Calculated properties

At the PBEsol level, a single Nb adatom at an A step (with a square microfacet) of Pt(111) (remark: the adatom is metastable, as it's lower once it enters or rearranges the surface) shows a distance to the nearest Pt atom at the step's foot of 2.48 Å, a QTAIM charge at the foot of the step of 1.43 e and an absolute value of the Hirshfeld magnetic moment at the step's foot of 0.00 μB.
At the PBEsol on rescaled r²SCAN geometries level, cleavage fracture on (0001) planes in Si3Ti5 in No. 193 (Mn5Si3-type structure, cut between atomic planes 1.28 Å apart, with Ti outermost on one side and Ti and Si on the other) (remark: not checked against measurements; may be of another magnetic state) shows a work of cleavage into two relaxed (1×1) surfaces of 4.53 J/m², an ideal work of separation W_sep to create two unrelaxed surfaces of 4.81 J/m² and an ideal cleavage strength (rigid separation, estimated at the opening where the r2SCAN stress peaks) of 28.6 GPa.